Calculated properties

1T-manganese diselenide, +2.25% isotropic strain within the (0001) plane | MS-PBEl | net magnetization 1.01 Bohr magnetons per atom [lab value: MnSe2 (P-3m1): saturation moment per atom = 1.3 μB (monolayer, film, approximate, MBE-grown on GaSe-seeded GaAs)]
BaN6 [Fddd] | r2SCAN+D3(BJ) (remark: without LO-TO splitting) | maximum zone-center phonon frequency (no LO-TO splitting) 2167 cm⁻¹
triclinic Ta₃NbAs₄P₄ [P1] | HSE06 | ΔEf -0.71 eV atom⁻¹
SnGe6C [P3m1], +2.25% uniaxial strain along [0001] | GFN1-xTB (tight binding) (remark: without LO-TO splitting) | maximum zone-center phonon frequency (no LO-TO splitting) 484 cm⁻¹
tetragonal CsSrSb [P4/nmm] | HSE06 | volume 48.5 Å³ per atom
triclinic Nb₄N₄S₃O [P1] | MACE-MPA-0 (machine-learned potential) | GH 39.54 GPa | Hill Young's modulus EH 105.0 GPa | Γ-point frequency of the computational cell's topmost phonon branch 498.3 cm⁻¹ | Hill-averaged Poisson ratio 0.328 | vL (polycrystal) 5.448 km/s | aggregate shear-wave velocity VS 2.755 km/s
orthorhombic Na₂FeBr₄ [Cmmm] | PBEsol+SOC | D(E) averaged from about 0.4 eV below to about 0.4 eV above EF 0.470 states/eV per atom | largest single-site spin moment (m_max) 3.488 Bohr magnetons | maximum absolute m_orb over all atomic sites 0.145 Bohr magnetons
MnGaGe [P4/nmm], -3.6% biaxial strain in the (100) plane | HSE06 | D(E) averaged from about 0.2 eV below to about 0.2 eV above EF 0.238 states/eV per atom | spin polarization near EF -12.87 % | largest single-site spin moment (m_max) 3.908 Bohr magnetons [lab value: unstrained MnGaGe (Cu2Sb type, P4/nmm): ordered moment = 1.66 μB (for Mn, M(I) site)]